Calculated properties

Calculations on SrLaNi2N2 [P-4m2] with DFT (PBEsol) yield a transverse speed of sound in a polycrystal of 2.773 km/s and an elastic Debye temperature of 365.7 K.
Calculations on YBiO4 [#13] with DFT (PBEsol) yield a transverse speed of sound in a polycrystal of 2.443 km/s and an elastic Debye temperature of 347.5 K.
Calculations on ordered AlP0.75As0.25 [#156] with DFT (PBEsol) yield a transverse speed of sound in a polycrystal of 3.952 km/s and an elastic Debye temperature of 474.8 K.
With DFT (PBEsol), we obtain for CSi7 [Amm2] a transverse speed of sound in a polycrystal of 4.982 km/s and an elastic Debye temperature of 636.5 K.
Calculations on ordered Sr0.5Ca0.5Sn2Se3 [#12] with PET-OMAD-S (machine-learned potential) yield a transverse speed of sound in a polycrystal of 2.094 km/s and an elastic Debye temperature of 231.4 K.
Calculations on ordered Mg0.5Hg0.5SnAsP [#5] with DFT (PBEsol) yield a transverse speed of sound in a polycrystal of 2.160 km/s and an elastic Debye temperature of 242.0 K.
Calculations on Ca6SSe5 [C2/m] with DFT (PBEsol) yield a transverse speed of sound in a polycrystal of 3.100 km/s and an elastic Debye temperature of 350.5 K.
Calculations on AgAu3In8 [#221] with PET-OMAD-S (machine-learned potential) yield a transverse speed of sound in a polycrystal of 1.197 km/s and an elastic Debye temperature of 141.1 K.
Calculations on La4Sn3Ge [Cm] with SevenNet-l3i5 (machine-learned potential) yield a transverse speed of sound in a polycrystal of 1.669 km/s and an elastic Debye temperature of 177.4 K.
With DFT (PBEsol), we obtain for B2NP [Pmn21] a transverse speed of sound in a polycrystal of 7.957 km/s and an elastic Debye temperature of 1273 K.
Calculations on ordered Ba0.5Sr0.5Fe2PAs [#38] with HSE06 hybrid DFT yield a transverse speed of sound in a polycrystal of 3.100 km/s and an elastic Debye temperature of 393.3 K.
With MACE-MPA-0 (machine-learned potential), we obtain for Al2Ga3P3Se3 [#6] a transverse speed of sound in a polycrystal of 2.764 km/s and an elastic Debye temperature of 322.0 K.
With DFT (PBEsol), we obtain for HfSiGe2O8 [#47] a transverse speed of sound in a polycrystal of 4.282 km/s and an elastic Debye temperature of 660.4 K.
Calculations on InAl2SbAs2 [P3m1] with r2SCAN meta-GGA yield a transverse speed of sound in a polycrystal of 2.756 km/s and an elastic Debye temperature of 304.6 K.
With PET-OMAD-S (machine-learned potential), we obtain for MgBeGe2As2P2 [#5] a transverse speed of sound in a polycrystal of 2.984 km/s and an elastic Debye temperature of 360.6 K.
Calculations on Y2CoNiIn4 [#38] with PET-OMat-S (machine-learned potential) yield a transverse speed of sound in a polycrystal of 2.057 km/s and an elastic Debye temperature of 248.7 K.
With MACE-MPA-0 (machine-learned potential), we obtain for BaAlGaO4 [#9] a transverse speed of sound in a polycrystal of 2.913 km/s and an elastic Debye temperature of 383.8 K.
Calculations on CaZnGa4O8 [#216] with PET-MAD-S 1.6 (machine-learned potential) yield a transverse speed of sound in a polycrystal of 3.114 km/s and an elastic Debye temperature of 468.7 K.
Calculations on LaBiRuAlO6 [#146] with MACE-MPA-0 (machine-learned potential) yield a transverse speed of sound in a polycrystal of 2.481 km/s and an elastic Debye temperature of 361.7 K.
Calculations on LiMgBi [#166] with r2SCAN meta-GGA yield a transverse speed of sound in a polycrystal of 2.130 km/s and an elastic Debye temperature of 236.3 K.
Calculations on Fr3HBrCl [#12] with PET-MAD-S 1.6+D3(BJ) (machine-learned potential) yield a transverse speed of sound in a polycrystal of 0.999 km/s and an elastic Debye temperature of 96.99 K.
Calculations on Na2LaYSe4 [#10] with DFT (PBEsol) yield a transverse speed of sound in a polycrystal of 2.249 km/s and an elastic Debye temperature of 249.7 K.
With N12, we obtain for barium metaantimonate [#55] a transverse speed of sound in a polycrystal of 3.452 km/s and an elastic Debye temperature of 480.3 K.
With DFT (PBEsol), we obtain for Rb2Au6Se3S [Cm] a transverse speed of sound in a polycrystal of 0.913 km/s and an elastic Debye temperature of 100.4 K.